First-principles data

r2SCAN run on P segregated to a substitutional site at the Σ5 (310)[001] STGB in fcc Cu, coverage of 1 P per 0.20 nm² of grain boundary, loaded in tension perpendicular to the boundary at 0 K without Poisson contraction, 40-site bicrystal supercell with a smallest lateral dimension of 3.6 Å and boundaries separated by 12 Å, strain referenced to the pristine bicrystal's length finished: distance between the Cu-Cu neighbours that the load stretches most (at 0% strain) = 2.81 Å, radius of the largest void, to the nearest nucleus (at 0% strain) = 2.1 Å
LC-ωPBE-D3(BJ)/SMD//B3LYP-D4 run on Si–O bond cleavage in SiF3-OSi(OH)3 (a cluster model of SiO2) by F⁻ in aqueous solution, plus 4 explicit H2O, etchant conc. 1 M, proceeding associatively (remark: this method missed its lab check; the change with temperature is unreliable) finished: log10 of the Eyring rate per bond in s⁻¹ (80 °C, 1 mol/L of etchant) = 7.1
HSE06 ΔSCF on r2SCAN geometries run on monoclinic O2Zr, F atom occupying an O lattice site neighboring a Sc atom occupying a Zr lattice site, charge 0, on the O site with 3 Zr at 2.05 to 2.16 Å, atom: Sc with 6 O at 2.06 to 2.32 Å and 1 F at 2.18 Å, part of the defect (remark: such values missed their lab check, which had only other elements) finished: core-level Sc 2p binding-energy shift (relative to Sc on Zr's site at charge -1) = 0.49 eV
HSE06 run on 4H-CSi (P63mc, hexagonal), Mg atom occupying a Si lattice site neighboring an O atom occupying a C lattice site, minimum-energy configuration at every charge state (remark: not checked against measurements) finished: relaxation volume (charge 0) = 4.2 Å³, slope of the formation energy with tensile biaxial strain in the (001) plane (charge 0) = -135 meV/%, slope of the formation energy with tensile strain under uniaxial stress along [100] (charge 0, minimum over orientations) = -57 meV/%, slope of the formation energy with tensile strain under uniaxial stress along [100] (charge 0, maximum over orientations) = -47 meV/%
LAK on r2SCAN geometries run on amorphous Ga-Zn-O with Ga:Zn = 1:2, Zn atom (neighbours O at 1.92, 1.95 and 2.06 Å; H at 1.59 Å; nearest metal Zn at 2.82 Å; 1.59 Å from the defect) at interstitial H (charge -1; as H on metal; nearest metals Zn at 1.6 Å, Zn at 1.7 Å, Ga at 2.5 Å, Zn at 2.9 Å and Zn at 2.9 Å) (remark: such values missed their lab check; a learned potential made the glass; usually not the lowest form at this charge; includes a lasting rearrangement of the glass) finished: quadrupole coupling C_Q of ⁶⁷Zn = -21.5 MHz, field-gradient asymmetry η = 0.47
r2SCAN+rVV10 run on As2Se3 (C2/m, monoclinic), Er atom occupying an As lattice site, 4i Wyckoff site, 6 Se neighbours, mean distance 2.68 Å (remark: this charge state isn't settled) finished: distance from the Er atom to its nearest neighbour, Se (charge -2) = 2.74 Å, displacement of the Er atom from the lattice site (charge -2) = 0.17 Å
HSE06 run on amorphous Al2O3 on amorphous In3GaZn2O8, O atom (bonded to 1 H at 1.00 Å and 2 In at 2.13 to 2.23 Å; bonded to the added H; 2.2 Å into the amorphous In3GaZn2O8 from the interface) at C on O's site with added H (charge +5; 0.7 Å into the amorphous In3GaZn2O8 from the interface) in a stack (remark: one small model of the interface; includes a wider rearrangement of the stack; an unsure alignment; atoms move off their sites) finished: intrinsic-atomic-orbital (IAO) charge of O (ground state) = -0.78 e
PBEsol on HSE06 geometries run on monoclinic HfO2 (P21/c, monoclinic), Sc atom occupying a Hf lattice site neighboring a Zr atom occupying a Hf lattice site, charge +1, spin 1, about C1 symmetry, nucleus: O with 3 Hf at 2.04 to 2.21 Å, 2.63 Å from the atom with the most spin finished: isotropic ¹⁷O hyperfine coupling a = -5.62 MHz, axial ¹⁷O hyperfine coupling b (A∥ = a + 2b) = -6.85 MHz, quadrupole coupling eQVzz/h of ¹⁷O = -1.61 MHz, net spin on the atom (in its Voronoi cell) = 0.110 electrons
rev-vdW-DF2 run on amorphous InGaZnO4 surface model (OH coverage = 6.9 nm⁻²), band of the Zr-Cl stretch of Cl bonded to Zr (one mode per cell) at the reacting site before the step O-ZrCl3* + H2O → O-ZrCl2(OH)* + HCl (earlier: ZrCl4 binds at O-H and loses Cl as HCl), cell area 1.2 nm² (remark: such values missed their lab check in r2SCAN+rVV10; one small patch, and a learned potential made the glass; other bonds also changed, which the equation doesn't show) finished: harmonic wavenumber = 402 cm-1
ωB97X-D3(BJ) run on gas-phase protolysis Mo(N(CH3)2)4 + (CH3)2NNH2 → Mo(CH3N(CH3)NH)(N(CH3)2)3 + HN(CH3)2 finished: Mo-N distance (reacting bond in the first reactant) = 1.93 Å, Mo-N Mayer bond order (reacting bond in the first reactant) = 0.96, Hirshfeld charge on the Mo in the first reactant = 0.64 e, H-N distance (reacting bond in the second reactant) = 1.01 Å, H-N Mayer bond order (reacting bond in the second reactant) = 0.99
PBEsol run on isolated Fe adatom at the B-type step (triangular microfacet) on Pd(111) (remark: the same calculation in r2SCAN+rVV10 missed its lab check on metal adatoms; the adatom is metastable, as it's lower once it enters or rearranges the surface; the program warned about an electronic state) finished: adsorption energy at the step's foot, from the free atom (negative if bound) = -5.429 eV
detailed balance with unit sticking on RPBE//rev-vdW-DF2 run on AlCp adsorbed on Al/Cu-terminated θ-CuAl2(101) (remark: the same calculation in rev-vdW-DF2 missed its lab check on binding energies) finished: log10 of the desorption rate constant in s⁻¹ (200 °C) = 4.7, log10 of the desorption rate constant in s⁻¹ (300 °C) = 6.6, log10 of the desorption rate constant in s⁻¹ (400 °C) = 7.9
HSE06 run on interstitial H atom in the vicinity of the a-La2O3/a-SiO2 interface, d = 4.0 Å from interface 1 (a-La2O3 side), La_1O_1 neighbour shell at q = +1, La_3 at q = -1, EF = EV of a-La2O3, H2 molecule reservoir (remark: one site in one model; includes a wider rearrangement of the stack; not checked against measurements) finished: formation energy (charge -1) = 3.37 eV
HSE06 run on zinc-blende SeZn (F-43m, cubic), vacant Se site, N↑ − N↓ equivalent to 1 μB at q = +1 and 0 μB at q = 0 (remark: one charge is never the lowest (negative U); one vibration describes it poorly; from an extrapolated curve; such values missed their lab check) finished: Huang Rhys factor (charge +1, from the geometry of charge 0) = 150
r2SCAN ΔSCF on r2SCAN+rVV10 geometries run on bare θ-TaN(0001), ending in Ta, C atom (in C2H6N; bonded to 3 H and N, and to Ta of the surface; one of 2 alike) of reacted SiMe2(NMe2)2 (split into C4H12NSi (on Ta) and C2H6N (on Ta)), at a coverage of 1.12/nm² (remark: its lab check passed, but had no case like this; the surface is metastable, as it has a lower form; other products may be lower) finished: core-level C 1s binding energy (from the Fermi level, calibrated to one measured line) = 285.73 eV
r2SCAN on HSE06 geometries run on ordered Hf0.5Zr0.5O2 (Pc, monoclinic), Al atom occupying a Zr lattice site neighboring a C atom occupying an O lattice site, polar orthorhombic phase, Hf and Zr in alternate (001) planes, charge 0, spin 1/2, on the O site with 1 Hf and 2 Zr at a mean 2.11 Å, about C1 symmetry, nucleus: Hf with 7 O at 2.09 to 2.24 Å, 3.11 Å from the atom with the most spin finished: net spin on the atom (in its Voronoi cell) = 0.009 electrons